We ran r2SCAN meta-GGA on Cl at the Mo Σ3 (112) symmetric tilt GB with [11̄0] tilt axis (bcc) (most stable interstitial site, solute coverage of 1 atom per 0.73 nm²) (remark: this method missed its lab check) and found that its segregation energy from a substitutional site in bulk Mo (negative if bound) is 0.67 eV.